layered hexagonal (held flat) GaN with Y on 25% of the cation sites, stress-free, one quasi-random Ga36Y12N48 cell
functional: r²SCAN+rVV10
remark: not checked against measurements
lattice constant a: 3.478 Å
lattice constant c: 4.764 Å

Pca21-phase HfO<sub>2</sub> with silicon on 3.12% of its cation sites and charge-uncompensated vacancies on 1.56% of its O sites, relaxed lattice parameters and positions (zero stress), one Hf<sub>31</sub>SiO<sub>63</sub> SQS, no configurational averaging
functional: LDA
remark: not checked against measurements
lattice constant a: 5.181 Å
lattice constant b: 4.961 Å
lattice constant c: 4.969 Å

rutile-type TiO<sub>2</sub>, (110) film strained 50% of the way to the lattice of RhO2, space group Cmm2, the ideal rutile cell's axes a ≤ b
functional: PBEsol
remark: not checked against measurements
lattice constant a: 4.548 Å
lattice constant b: 4.548 Å
lattice constant c: 3.009 Å
volume per formula unit: 31.13 Å³
largest deviation of a cell angle from 90°: 0.5 degrees

perovskite (SrTiO<sub>3</sub>)_4 containing 3 substitutional Ba at Sr positions, lowest arrangement found, (001) film at -2% biaxial strain, space group P4mm, pseudocubic axes a ≤ b
functional: LDA
remark: not checked against measurements; for one orientation of the dopants
lattice constant a: 3.846 Å
lattice constant b: 3.846 Å
lattice constant c: 4.026 Å
volume per formula unit: 59.55 Å³
mean bond angle at the anions that join octahedra: 174.1 degrees